DFT results

SevenNet-0 (machine-learned potential) run on intermetallic Ta2Ni3Zn (space group P6_3/mmc) finished: lowest Γ-point phonon frequency excluding acoustic modes (imaginary reported as negative) = -40.63 cm^-1
vdW-DF-cx run on Bi2Si3O9 (space group P6_3/m), Cr-for-Bi substitution, 1 out of 4 finished: net spin magnetisation per cell = 3 μ_B, maximum site-projected spin moment = 2.817 μ_B
rVV10 run on Ga7AlSe5S3 (space group P3m1), neutral Se vacancy defect (site 1 of 5), 48-site supercell, all Δμ = 0 relative to the elemental phases finished: defect formation energy = 3.13 eV
vdW-DF-C09 run on intermetallic Ag4CuZn5 (space group P4/mmm), (101) slab, slab thickness = 11.5 Å finished: WF = 3.92 eV
PBEsol run on hexagonal Ni3In, (0001) slab, slab thickness = 4.2 Å finished: WF = 4.70 eV
PBEsol+U run on magnesium vanadium oxide MgVO2 (space group I4_1/amd), Sr-for-Mg substitution, 1 out of 8 finished: net spin magnetisation per cell = 0.000 μ_B, maximum site-projected spin moment = 2.677 μ_B
HSE06 run on Zn2V3O8 (space group C2/m) (remark: doubtful) finished: calculated maximum gap around the Fermi energy = 1.832 eV
r²SCAN+SOC run on intermetallic La3Ni8Au (space group Cm), neutral La vacancy defect (next to 3 Au, 1 La and 12 Ni), 36-atom supercell (remark: doubtful: a label or description may not fit the structure that was computed) finished: D(E) averaged from about 0.4 eV below to about 0.4 eV above E_F = 0.800 states/eV per atom